{"compound": "Ba2SrCu3As3", "space_group": "R32", "system": "R32 order with 58% unlike pairs", "method": "PET-OMat-S (machine-learned potential)", "total energy with respect to the R32 configuration with 67% unlike-atom pairs [meV/atom]": -1.103}